{"formula": "Ba2LaNbO6", "sg": "C2/m", "case": "+1.5% biaxial strain in the (010) plane, other dimensions held", "xc": "PET-OMat-S (machine-learned potential)", "energy relative to the unstrained structure [meV per atom]": 6.229, "mean biaxial stress (tension positive) [GPa]": 3.827}
{"formula": "MgGeO3", "sg": "R32", "case": "-1.6% biaxial strain in the (11-20) plane", "xc": "DFT (r2SCAN)", "unit-cell parameter a [Å]": 4.946, "c-axis lattice parameter [Å]": 13.14, "density [g/cm^3]": 5.120, "mean NN distance [Å]": 1.909, "minimum distance from Mg to its nearest neighbors [Å]": 1.955, "maximum distance from Mg to its first-shell neighbors [Å]": 2.181, "measured": "unstrained MgGeO3 (ilmenite, R-3): density = 4.97 g/cm³"}
{"formula": "YGaAl2N4", "sg": "Pm", "xc": "WC", "calculated minimum vertical band gap [eV]": 2.686}
{"formula": "C15 LuFe2", "sg": "Fd-3m", "case": "spin-restricted", "xc": "DFT (PBE)", "volume per atom [Å3/atom]": 14.5}
{"formula": "Sr2ScNbO6", "sg": "I4/m", "case": "+3% uniaxial deformation along [100]", "xc": "WC", "volume per atom [Å3/atom]": 13.2}
{"formula": "GaSb3Se2Te4", "sg": "Pm", "xc": "PET-OMat-S+D3(BJ) (machine-learned potential)", "volume per atom [Å3/atom]": 28.1}
{"formula": "PdNiGeSi", "sg": "Pmm2", "case": "at 3 GPa", "xc": "DFT (PBE)", "unit-cell parameter a [Å]": 3.297, "unit-cell parameter b [Å]": 3.344, "c-axis lattice parameter [Å]": 4.972, "density [g/cm^3]": 8.051, "mean NN distance [Å]": 2.380, "minimum distance from Pd to its nearest neighbors [Å]": 2.392}
{"formula": "cadmium aluminum oxide", "sg": "Fd-3m", "case": "same cell size and shape as CdGa2O4", "xc": "DFT (PBEsol)", "hole effective mass mh* harmonically averaged over directions [mₑ]": 1.148}